Simulation summary

monoclinic SnSi₃CGe₃ [Cm], +1.5% isotropic strain within the (010) plane | DFT-PBEsol | longest Si bond length in the first coordination shell 2.628 angstrom | lattice strain perpendicular to the (010) planes -1.217 %
Sn3GeSi2N8 [Pm], +1.5% uniaxial strain along [010] | optB88-vdW (remark: doubtful) | hole effective mass (harmonic mean over directions) 1.681 m_e
trigonal ordered MoS₀.₅SeTe₀.₅ [P3m1], ordered P3m1 structure with 23% unlike-atom pairs | PBE+D3(BJ) | V/N 20 Å^3/atom
ordered Hf₀.₅Zr₀.₅S₂, ultrathin sheet | DFT-r2SCAN (remark: doubtful) | CBM effective mass 0.53 m_e